Calculated properties

Task: estimate the DFT-r2SCAN result for BaAuAs [No. 194].
Answer: ΔHf -1.1 eV atom⁻¹